First-principles data

Q: What does ωB97X-D3(BJ) give for gaseous Sc(iPr)Cl2⁻ (doublet, rearranged, anion of: dichloro(isopropyl)scandium)?
A: The Hirshfeld charge of the scandium atom is 0.23 e, the Hirshfeld partial charge on each chlorine atom is -0.41 e, the Hirshfeld spin density on Sc is 0.92 and the spin population (Hirshfeld) of each chlorine atom is 0.02.